Calculated properties

an O vacancy with added NH near the a-HfO2/a-In2O3 interface (depth in a-In2O3 = 1.3 Å, relative to interface 1) was studied in HISS (remark: one site in one model; shallow levels aren't counted; the passivant doesn't stay bonded at the defect; includes a wider rearrangement of the stack), where its stable charge state q at EF = EV (amorphous In2O3) equals 4 e and its stable charge state at the CBM of amorphous In2O3 equals 0.00 e.